First-principles data

We ran r²SCAN on the tetragonal ordered Hf0.5Ti0.5N (001) surface (P4/mmm) (terminated by HfN over TiN) and found that its work function Φ is 2.1 eV.